First-principles data

the gas-phase dissociative electron attachment e⁻ + PMe2(OtBu) → PMe(OtBu)⁻ + CH3 was studied in B2GP-PLYP-D3(BJ)//ωB97X-D3(BJ) (remark: not checked against measurements), where its thermochemical threshold E_th(0 K) equals 2.52 eV.
Within ωB97M-V//ωB97X-D3(BJ), the gas-phase dissociative ionization e⁻ + BH(NHMe)2 → BH(NHMe)⁺ + NHMe + 2 e⁻ (remark: not checked against measurements) is found to have a thermochemical threshold E_th(0 K) of 11.80 eV.
the gas-phase dissociative electron attachment e⁻ + InMe(acac) → InMe + acac⁻ (acac: acetylacetonato) was studied in B2GP-PLYP-D3(BJ)//ωB97X-D3(BJ) (remark: not checked against measurements), where its thermochemical threshold E_th(0 K) equals -0.33 eV.
the AlCl + Cl⁺ + 2e⁻ channel in the electron ionization of gas-phase AlCl2 was studied in ωB97M-V//ωB97X-D3(BJ) (remark: not checked against measurements), where its thermochemical threshold E_th(0 K) equals 15.83 eV.
the gas-phase dissociative electron attachment e⁻ + AuMe(PF3) → Au(PF3)⁻ + CH3 was studied in ωB97M-V//ωB97X-D3(BJ) (remark: not checked against measurements), where its thermochemical threshold E_th(0 K) equals 1.43 eV.
Within CCSD(T)//ωB97X-D3(BJ), the Cl⁻ + MoCl3⁺ ion-pair channel of gas-phase MoCl4 under electron impact (remark: not checked against measurements) is found to have a thermochemical threshold E_th(0 K) of 8.80 eV.
the Br⁻ + TaBr4⁺ ion-pair channel of gas-phase TaBr5 under electron impact was studied in ωB97M-V//ωB97X-D3(BJ) (remark: not checked against measurements), where its thermochemical threshold E_th(0 K) equals 6.45 eV.
Within CCSD(T)//ωB97X-D3(BJ), the I⁻ + TiI⁺ ion-pair channel of gas-phase TiI2 under electron impact (remark: not checked against measurements) is found to have a thermochemical threshold E_th(0 K) of 7.52 eV.
Within CCSD(T)//ωB97X-D3(BJ), the gas-phase dissociative electron attachment e⁻ + AuMe2 → AuMe + CH3⁻ (remark: not checked against measurements) is found to have a thermochemical threshold E_th(0 K) of 0.93 eV.
Within r²SCAN-D4//ωB97X-D3(BJ), gas-phase OH⁺ formation via e⁻ + MnO(OH) → MnO + OH⁺ + 2e⁻ (remark: not checked against measurements) is found to have a thermochemical threshold E_th(0 K) of 16.42 eV.
Within ωB97M-V//ωB97X-D3(BJ), the gas-phase dissociative ionization e⁻ + CF2CFCF2 → CF2=C=CF2⁺ + F + 2 e⁻ (parent molecule: pentafluoroallyl radical) (remark: not checked against measurements) is found to have a thermochemical threshold E_th(0 K) of 12.82 eV.
the gas-phase dissociative ionization e⁻ + (CH2SiH2)3 → C3H11Si3 (SMILES [CH]1[SiH2]C[SiH2]C[SiH2]1) + H⁺ + 2 e⁻ (parent molecule: 1,3,5-trisilacyclohexane) was studied in PBE0-D3(BJ)//ωB97X-D3(BJ) (remark: not checked against measurements), where its thermochemical threshold E_th(0 K) equals 17.70 eV.
the gas-phase dissociative ionization e⁻ + dmbd → CH3C(CH2)CCH2 + CH3⁺ + 2 e⁻ (parent molecule: 2,3-dimethyl-1,3-butadiene) was studied in PBE0-D3(BJ)//ωB97X-D3(BJ), where its thermochemical threshold E_th(0 K) equals 13.70 eV.
Within PBE0-D3(BJ)//ωB97X-D3(BJ), the gas-phase dissociative electron attachment e⁻ + BCl2(AsH3) → BCl(AsH3) + Cl⁻ (remark: not checked against measurements; a ligand is only loosely held, with no true bond) is found to have a thermochemical threshold E_th(0 K) of 0.72 eV.
the capture of a free electron by vapor-phase CF3OO with dissociation to CF3⁻ + O2 (parent molecule: trifluoromethylperoxyl radical) was studied in ωB97M-V//ωB97X-D3(BJ) (remark: not checked against measurements), where its thermochemical threshold E_th(0 K) equals -0.11 eV.
Within ωB97M-V//ωB97X-D3(BJ), the gas-phase dissociative electron attachment e⁻ + MoCl3(OiPr) → MoCl3 + OiPr⁻ (remark: not checked against measurements) is found to have a thermochemical threshold E_th(0 K) of 1.62 eV.